YCuMnTe3 in Cmcm, atomically thin sheet, 1 monolayer; DFT (LDA); magnetization M 0.80 μB per atom
MgPd7As2Te2 in I4/mmm, Se substituting for Te, 1 in 4; DFT-r2SCAN; density of electronic states g(E) within roughly 0.4 eV on either side of the Fermi level 0.396 states/eV per atom
PtPd12In3 in P4/mmm; r2SCAN-L; density of electronic states g(E) within roughly 0.4 eV on either side of the Fermi level 0.935 states/eV per atom
In5SnSb2AsTe in P1; PET-OMat-S (machine-learned potential); shear modulus (VRH average) 17.17 GPa; Young's modulus E in the Hill approximation 44.52 GPa; maximum zone-centre phonon frequency ω_max of the modelled cell 194.1 1/cm; mixing energy relative to In5SnSb3Te and In5SnAs3Te in the P1 structure 1.085 meV atom⁻¹; Hill-averaged Poisson ratio 0.297; isotropic aggregate VP 3.346 km s⁻¹
Mo2AsP in Pmc2_1; MACE-MPA-0 (machine-learned potential); shear modulus (VRH average) 113.4 GPa; Young's modulus E in the Hill approximation 287.4 GPa; maximum zone-centre phonon frequency ω_max of the modelled cell 340.7 1/cm; mixing energy relative to MoAs and MoP in the Pnma structure 34.23 meV atom⁻¹; Hill-averaged Poisson ratio 0.268; isotropic aggregate VP 6.661 km s⁻¹
Ga7P6As in R3m, neutral P on the Ga site (P_Ga) (site 2 of 7), calculated in a cell of 42 atoms; DFT-r2SCAN; average displacement of first-nearest-neighbor atoms away from the defect site 0.054 Å; largest displacement of a host atom 0.073 Å
VMnRuZn in F-43m; DFT-PBEsol (remark: doubtful); enthalpy of formation -0.11 eV per atom
BaMgZnGa2 in I-4m2; DFT-PBEsol; volume 23.2 Å^3/atom
Y5Au4Al in P4/mmm, (110) face, 10.1-Å-thick slab; DFT (LDA) (remark: doubtful); density of electronic states g(E) within roughly 0.2 eV on either side of the Fermi level 0.753 states/eV per atom
LaAgCu in C2/m, (100) face, 8.1-Å-thick slab; DFT-PBEsol; computed energy gap 0.00 eV
ZnTe in P4_2/mnm, (100) face, 14.8-Å-thick slab; DFT-HSE06; electron affinity χ 3.35 eV [experiment: ZnTe (cubic, F-43m): electron affinity 3.53 eV (298 K)]
LiSr2CuO4 in P4/mmm, Mg at the Li position (Mg_Li), sublattice concentration 1/4; DFT-PBEsol (remark: doubtful); total spin moment ms of the cell 0.331 μ_B; maximum local spin moment 0.085 μ_B
Au6Ag5Cu in Immm, (001) face, 18.2-Å-thick slab; DFT-r2SCAN; electron work function 4.65 eV
CsYMnBr6 in P312, (11-20) face, 10.5-Å-thick slab; HISS; computed energy gap 5.24 eV
FeSi in Pm-3m, (110) surface, 13.5 Å film; DFT (LDA); electron work function 5.21 eV
Cu3InTiSe4 in P-43m; DFT-HSE06 (remark: doubtful); hole conductivity effective mass (directional harmonic mean) 6.030 m0
TiNiAl2 in P3m1; HISS; density of electronic states g(E) within roughly 0.2 eV on either side of the Fermi level 0.219 states/eV per atom; mean magnitude of the group velocity on the Fermi surface 2.690 10⁵ m/s
ScAuGa in P-6m2, Hg substituting for Ga, 1 in 12; DFT-r2SCAN; unit cell dimension a 4.421 Å; unit-cell edge length c 6.551 Å; mean distance between the dopant and its 10 nearest neighbours 2.939 Å; change in average atomic volume 1.032 %
Ag2HgO4 in I4_1/a, neutral Ag vacancy (V_Ag), calculated in a cell of 28 atoms; PBE0; total spin moment ms of the cell 3 μ_B; maximum local spin moment 0.638 μ_B
CdZnSn2As4 in I-4, neutral Sn-on-As antisite, 40-atom cell; DFT (LDA); computed energy gap between occupied and unoccupied states 0.000 eV
RhAsTe in P2_13, (001) face, 15.4-Å-thick slab; HSEsol; electron affinity χ 4.70 eV
NaRuPb2O6 in P2_1/c; DFT-r2SCAN; separation of the closest pair of atoms 1.926 Å
Sn3Si3CGe5 in Cm, As at the Ge position (As_Ge) (site 1 of 5), sublattice concentration 1/15; DFT-HSE06; substitution energy 0.19 eV
MnFe5Ni in R3m, Co at the Fe position (Co_Fe) (site 4 of 5), dopant: Co, 5%; DFT-r2SCAN; unit cell dimension a 2.573 Å; unit-cell edge length c 44.33 Å; mean distance between the dopant and its 12 nearest neighbours 2.580 Å; change in average atomic volume 1.409 %